PBE+D3(BJ) predicts that InGaSe2 (space group R3m) ((0001) plane strained biaxially by -1.6%) has an a-axis lattice constant of 3.834 angstrom, a c-axis lattice parameter of 24.63 angstrom, a D_calc of 5.441 g/cm3, an average distance from each atom to its closest neighbor of 2.558 angstrom, a minimum first-shell coordination distance d_min of In of 2.619 angstrom and a d_max from In to its first coordination shell of 2.620 angstrom.
PBEsol predicts that Sc2InC (space group P63/mmc) has a D_calc of 5.002 g/cm3, an average distance from each atom to its closest neighbor of 2.501 angstrom, an a-axis lattice constant of 3.310 angstrom, a c-axis lattice parameter of 15.17 angstrom and a ⟨d_NN⟩ (Sc site, 3-fold coordination) of 2.267 angstrom.
LDA predicts that Y2InGaSe6 (space group P-6m2) (under 4 GPa pressure) has a calculated electronic band gap of 0.00 eV.
PET-OMat-S (machine-learned potential) gives MnFe6Pt2Ni (space group P4mm) (remark: without LO-TO splitting) a highest-frequency Γ mode without LO–TO splitting of 269 cm⁻¹.